First-principles data

| crystal | symmetry | case | method | N(E) within ~0.4 eV of E_F [states/eV per atom] |
|---|---|---|---|---|
| tetragonal Pd2Rh5Ru | I4/mmm, no. 139 | neutral rhodium vacancy (next to 8 Rh and 4 Ru), cell size N_atoms = 32 | DFT-HSE06 | 1.019 |
| monoclinic C10HfNb4Ta4Ti | P2/m, no. 10 | - | DFT (LDA) | 0.311 |
| Sr3Cu2O5 | Immm | N substituting for O (site 2 of 3), 1 in 25 | DFT-r2SCAN | 0.222 |
| Ca2AgIn8 | P4/mmm | Zn substituting for In (site 2 of 3), 1 in 32 | BEEF-vdW | 0.444 |